We ran MACE-MPA-0 (machine-learned potential) on Pt5Cu3 in Cmmm and found that its shear modulus (VRH average) is 68.39 GPa, its aggregate Young's modulus Y (VRH) is 184.1 GPa, its Poisson's ratio (Voigt–Reuss–Hill average) is 0.346, its longitudinal wave velocity of the polycrystalline aggregate is 4.141 km s⁻¹, its S-wave velocity of the polycrystalline material is 2.011 km s⁻¹ and its Debye temperature Θ_D from the average sound velocity is 277.1 K.